When orthorhombic HgZn3O4 in #31 is calculated with r2SCAN, the atomic volume is 13.1 Å³/atom.
When orthorhombic Ti4BN2 in #63 is calculated with r²SCAN+rVV10, the shear elastic modulus is 150 GPa and the E is 370 GPa.